Relaxed structures from a DFT study of these cases:
- rutile TiO2 with 1 Bi for Ti and 1 Ta for Ti in 16 formula units; lowest arrangement found, stress-free
- anatase TiO2 with 1 Bi for Ti and 1 Ta for Ti in 16 formula units; lowest arrangement found, stress-free
- α-PbO2-type TiO2 with 1 Bi for Ti and 1 Ta for Ti in 16 formula units; lowest arrangement found, stress-free

They can include metastable forms, forms that only their symmetry keeps from distorting, and reference structures, such as a clean host or a free molecule. Many lattices were held, and may come from another functional. Learned potentials proposed many of the starting structures, and made any amorphous part.

A crystal, started in the columbite structure (1 Bi, 32 O, 1 Ta and 14 Ti atoms), loosely relaxed in LDA with the lattice free:
48
Lattice="4.5861 5.4704 0.0334 4.5568 -5.4464 0.0819 -0.1244 0.0432 -9.8122" pbc="T T T"
O 3.155 2.093 -9.599
O 3.204 -3.334 -9.37
O 7.967 -0.631 -9.323
O 3.468 -0.532 -9.33
Ti 4.469 -4.464 -8.557
Ti 6.642 -1.753 -8.618
Ti 2.284 -1.742 -8.556
Ta 4.369 1.199 -8.411
O 1.072 -0.528 -7.962
O 5.613 -3.327 -7.68
O 5.528 -0.551 -7.716
O 5.78 2.201 -7.571
O 3.294 2.893 -7.412
O 7.996 0.718 -6.956
O 3.298 -2.051 -6.904
O 3.438 0.534 -6.842
Ti 4.541 -0.974 -6.059
Ti 2.141 1.784 -6.123
Bi 4.483 4.31 -6.137
Ti 6.925 1.811 -5.943
O 5.92 -2.022 -5.309
O 1.046 0.663 -5.233
O 5.619 0.653 -5.248
O 6.037 3.277 -5.051
O 3.376 2.151 -4.59
O 3.434 -3.362 -4.418
O 3.594 -0.629 -4.437
O 7.978 -0.518 -4.16
Ti 4.607 1.027 -3.669
Ti 2.358 -1.75 -3.561
Ti 4.528 -4.542 -3.526
Ti 6.836 -1.769 -3.537
O 5.804 -3.348 -2.809
O 1.055 -0.661 -2.8
O 5.597 -0.609 -2.759
O 5.853 2.073 -2.744
O 3.533 0.634 -2.08
O 3.336 3.363 -2.061
O 3.353 -2.082 -1.928
O 8.115 0.662 -1.873
Ti 2.227 1.724 -1.321
Ti 4.559 -0.886 -1.191
Ti 4.584 4.452 -1.165
Ti 6.858 1.785 -1.115
O 1.021 0.624 -0.468
O 5.781 -2.079 -0.378
O 5.591 0.712 -0.252
O 5.837 3.373 -0.298
